Computed values

Task: estimate the DFT-LDA result for a two-dimensional structure of trigonal ZrSeTe (P3m1, trigonal) (1 layer thick).
Answer: density of states N(E) averaged over approximately E_F ± 0.2 eV 0.272 states/eV per atom

Task: estimate the PBE+D3(BJ) result for WSTe (R3m).
Answer: average volume per atom 20.3 Å³/atom